compound & space group & functional & magnetic ions' share of the states at the poorer edge of that gap [%] \\
\hline
Mg$_{30}$CoAlO$_{32}$ & P4/mmm & PBEsol+DMFT at 600 K & 0.00 \\